First-principles data

Q: What does r²SCAN give for N on O's site with added H near the interface of amorphous Al2O3 on β-Ga2O3(-201) (1.1 Å into the β-Ga2O3 from interface 1) (remark: one site in one model; a metastable level in HSE06; the passivant doesn't stay bonded at the defect; its depth differs with its charge; the same calculation in HSE06 missed its lab check)?
A: The (+1/0) charge-state transition level above the valence-band edge of β-Ga2O3 is 0.34 eV.